Computed values

InP (F-43m, No. 216), Ti substituting for In at the In core of a 30° Shockley partial, Burgers vector 1/6⟨112⟩, line along ⟨110⟩, glide plane (111), core structure: glide set, with its core atoms paired along the line, one defect per 16.7 Å of line by r2SCAN meta-GGA => nearest-neighbor distance of Ti at the dislocation core, charge state 0 2.43 angstrom, Löwdin atomic charge of Ti at the dislocation core (defect charge state 0) 0.91 e, Hirshfeld magnetic moment of Ti at the dislocation core in charge state 0 0.86 μB, distance of the lowest-energy site from the dislocation core centre, charge state 0 3.3 angstrom, excess Voronoi cell volume in the defect-free core at its preferred segregation site (charge state 0) -0.6 %